Crystal, System, Functional, Remark, Shortest bond length Hf-N [Å], Longest bond length Hf-N [Å], Shortest bond length Hf-O (to the surface) [Å], Longest bond length Hf-O (to the surface) [Å], Height above the adsorbate-free surface's top heavy atom [Å]
"hydroxylated monoclinic ZrO2(-111), with 4.5 bridging OH per nm²", "Hf atom (in C6H16HfN2; bonded to 2 N, and to 4 O of the surface) of the adsorbed product of the step O-H* + O-Hf(NEtMe)3* → (O)2Hf(NEtMe)2* + HNEtMe (earlier: Hf(NEtMe)4 binds at O-H and loses NEtMe as HNEtMe), coverage 0.75 per nm²", r2SCAN+rVV10, the product may have lower forms, 2.05, 2.21, 1.93, 2.46, 0.7